Computed values

[transition-state theory on HSE06-D3(BJ)//r2SCAN+rVV10 with a ωB97M-V cluster correction] Ge(110) with a monolayer of H (one on each outermost Ge atom), etch step (*Ge)(*GeH)GeF2 + HF(g) → (*Ge)GeF3 + *GeH2 (HF breaking the Ge-Ge chain bond; once the site has reacted with 1 HF), 1.36 nm² cell (remark: r2SCAN+rVV10 missed its lab check on barriers): log10 of the rate of crossing the barrier in s⁻¹ (from the gas at 1 Torr, per free site, 25 °C) = -22.5, log10 of the rate of crossing the barrier in s⁻¹ (from the gas at 1 Torr, per free site, 250 °C) = -11.7, log10 of the rate of crossing the barrier in s⁻¹ (from the gas at 1 Torr, per free site, 600 °C) = -5.9, log10 of the rate constant of crossing the barrier in s⁻¹ (from the adsorbed state, 25 °C) = -16.9, log10 of the rate constant of crossing the barrier in s⁻¹ (from the adsorbed state, 250 °C) = -4.5